Simulation summary

* K<sub>2</sub>Cu<sub>3</sub>Ge<sub>5</sub>O<sub>14</sub> (P-1): r2SCAN+U with the gap of HSE06, with independent particles thin-film extinction coefficient (k) at λ = 248 nm 0.15, refractive index n of the film at 248 nm 2.01